Computed values

formula, symmetry, theory, result
Cd2BiAsS6, P-31c, DFT (PBE), ρ 4.525 g/cm3; mean nearest-neighbor separation 2.523 Å; lattice constant a 6.630 Å; c-axis lattice parameter 13.52 Å
NiW2, Fm-3m, DFT (PBEsol), ρ 15.18 g/cm3; mean nearest-neighbor separation 2.474 Å; lattice constant a 5.714 Å; ⟨d⟩ from the W site to its 4 NNs 2.474 Å